{"formula": "the reaction SiHCl3* → SiHCl2* + Cl* on Si-terminated tetragonal WSi2(112) precovered with 14.5 Si per nm²", "case": "1.24 nm² cell", "xc": "rev-vdW-DF2", "remark": "this method missed its lab check on clean surfaces' barriers; the search may have missed a lower arrangement of the layer; the saddle is mainly another motion than the bond's breaking", "apparent activation energy relative to the gas-phase reactant [eV]": -0.04}